| Compound | Case | Theory | Remark | ΔrG(25 °C) [kJ mol⁻¹] |
|---|---|---|---|---|
| aqueous reaction H3PO4 + H8O13Si8 (SMILES O[Si]12O[SiH]3O[SiH]4O[SiH]5O[SiH](O3)O[SiH](O[SiH](O5)O[SiH](O4)O1)O2) → H2O + H9O16PSi8 (SMILES O=P(O)(O)O[Si]12O[SiH]3O[SiH]4O[SiH]5O[SiH](O3)O[SiH](O[SiH](O5)O[SiH](O4)O1)O2) | undissociated solutes at 1 mol L⁻¹ in pure water, no explicit solvent molecules | PBE0-D3(BJ)/SMD//B3LYP-D4 | checked against only a few measurements | 13.7 |
| aqueous reaction HOCl + H16Si10 (SMILES [SiH2]1[SiH]2[SiH2][SiH]3[SiH2][SiH]1[SiH2][SiH]([SiH2]2)[SiH2]3) → HCl + H16OSi10 (SMILES O[Si]12[SiH2][SiH]3[SiH2][SiH]([SiH2][SiH]([SiH2]3)[SiH2]1)[SiH2]2) | undissociated solutes at 1 mol L⁻¹ in pure water, no explicit solvent molecules | PBE0-D3(BJ)/SMD//B3LYP-D4 | checked against only a few measurements | -305.6 |
| reaction HCl + W(O)2(OH)(NHW(O)2(OH)) → W(O)2(OH)(NH2) + W(O)2Cl(OH) in aqueous solution | undissociated solutes at 1 mol L⁻¹ in pure water, no explicit solvent molecules | r2SCAN-D4/SMD//B3LYP-D4 | checked against only a few measurements | -62.7 |
| reaction H2O + GeF2(OH)(GeH3) → GeH4 + GeF2(OH)2 in aqueous solution | undissociated solutes at 1 mol L⁻¹ in pure water, no explicit solvent molecules | LC-ωPBE-D3(BJ)/SMD//B3LYP-D4 | checked against only a few measurements | 13.5 |